- vacancy on the Si site near the SiO<sub>2</sub>-on-4H-SiC(1-100) interface, interface 1, 3.7 Å deep in SiC (4H polytype), site with C coordination number 4: r²SCAN (remark: one site in one model; the same calculation in HSE06 missed its lab check) (-1/-2) charge transition level above the VBM of 4H-SiC 1.88 eV, (-2/-3) charge transition level above the VBM of 4H-SiC 2.50 eV